Calculated properties

formula & space group & system & method & remark & result & experiment \\
\hline
W$_2$MoS$_6$ & Cm & - & PET-OMat-S+D3(BJ) (machine-learned potential) & - & volume 17.6 Å³/atom & - \\
BiCuSeO & P4/nmm & Pt substituting for Cu (PtCu), 1 in 8 & WC & - & computed gap between filled and empty levels 0.000 eV & - \\
Zr$_2$Se$_3$S & Cm & atomically thin sheet, 1 layer & PET-OMat-S+D3(BJ) (machine-learned potential) & - & cleavage energy 0.43 J/m2 & - \\
CsRbCd$_2$F$_6$ & Fm$\bar{3}$m & - & PBE & - & mean electron mass 0.42 m_e & - \\
Cu4BiSb3S8 & Pm & - & r2SCAN & - & energy of formation -0.35 eV/atom & - \\
TiIrSi$_2$ (0 1 0) & Pmc2$_1$ & 4.7 Å film & PBE & - & work function 4.78 eV & - \\
monoclinic copper germanium sulfide (0 1 0) & - & 11.1 Å film & LDA & - & electron affinity 4.83 eV & - \\
chalcopyrite silver gallium telluride (1 1 0) & - & 8.9 Å film & PBE & - & ionization energy 5.12 eV & - \\
Ge$_2$SnN$_4$ & Cc & - & SevenNet-0 (machine-learned potential) & - & volume 12.9 Å³/atom & - \\
PZT 50/50 (Pb$_2$ZrTiO$_6$) & Pmm2 & In substituting for Pb (InPb), 1 in 8 & r2SCAN & doubtful & computed widest gap near the Fermi level 0.812 eV & - \\
LiHg$_3$ & P6$_3$/mmc & - & r2SCAN & - & lattice constant a 6.458 Å; lattice constant c 4.783 Å; density 11.70 g/cm³; mean distance to the nearest neighbour 2.996 Å; shortest distance between two atoms 2.996 Å & a = 6.253, c = 4.804 Å (Ni3Sn type, hexagonal) \\
indium oxide (In$_2$O$_3$) & C2/m & (1 1 0) slab, 6.4 Å film & rev-vdW-DF2 & - & ionization energy 7.06 eV & In2O3 (Ia-3): ionisation energy 8.15 eV \\